Computed values

| crystal | symmetry | case | method | mean-field Néel temperature by linear response [K] |
|---|---|---|---|---|
| Li3CrH2O2 | I4/mmm | transition: Néel | PBE+U linear response, mean field | 488 |
| RbFeF4 | P4/mmm | transition: Néel | r2SCAN linear response, mean field | 538 |
| KFeSe2 | C2/c | transition: Néel | r2SCAN linear response, mean field | 1786 |
| CsYMnS3 | Cmcm | - | r2SCAN linear response, mean field | 274 |